formula & space group & method & remark & ω$_{max}$(Γ) [1/cm] \\
\hline
MgCu2 & Fd-3m & PET-OMAD-S (machine-learned potential) & without LO-TO splitting & 306 \\
ZrWTi$_{2}$C$_{4}$ & I$\bar{4}$m2 & PET-MAD-S 1.6 (machine-learned potential) & without LO-TO splitting & 695 \\